HSE06+D3 run on C20H16Br2 in P-1 finished: conduction-band effective mass = 1.58 m0
r2SCAN meta-GGA run on LuAgMo2O8 in P-3m1 (remark: doubtful) finished: conduction-band effective mass = 2.23 m0
HSE06 hybrid DFT run on AuGaTe2 in I-42d (remark: doubtful: the gap is so narrow that the bands may be inverted) finished: conduction-band effective mass = 0.03 m0
DFT-LDA run on ZnCN2 in P63/mmc finished: conduction-band effective mass = 0.46 m0
HSE06 hybrid DFT run on Cd3GeS3Te in Amm2 finished: conduction-band effective mass = 0.36 m0
PBEsol+D3 run on delafossite CuInO2 in R-3m (remark: doubtful: the gap is so narrow that the bands may be inverted) finished: conduction-band effective mass = 0.45 m0
r2SCAN meta-GGA run on Pb3Cd2Se5 in R-3m finished: conduction-band effective mass = 0.19 m0
DFT (PBEsol) run on LaCr2AlO6 in R3 (remark: not the ground state) finished: conduction-band effective mass = 1.74 m0
PBEsol+U run on Ag2ZnSiSe2Te2 in C2 finished: conduction-band effective mass = 0.06 m0
DFT (PBEsol) run on Zr2Mo3WO16 in P1, -1% biaxial strain in the (001) plane (remark: doubtful) finished: conduction-band effective mass = 1.86 m0
SOGGA11 run on C4H5N3Se in P-1, on the lattice of C4H5N3S finished: conduction-band effective mass = 2.74 m0
vdW-DF run on NaLiZnO2 in P3m1, -3.6% uniaxial strain along [0001], other dimensions held finished: conduction-band effective mass = 0.29 m0